Computed values

## SrRuGe3 (strontium ruthenium germanide) (P63/mmc, hexagonal), (11-20) surface, 6.1 Å thick film
r2SCAN meta-GGA results
electron work function: 4.32 eV

## BaMnF6 (barium manganese fluoride) (R-3m, rhombohedral)
GGA-PBEsol results
conduction-band effective mass: 4.27 m₀